[r2SCAN] cubic GaV₄S₈: color coordinate L* = 65, colour parameter a* = -3, yellowness (b*) = -2, C* = 3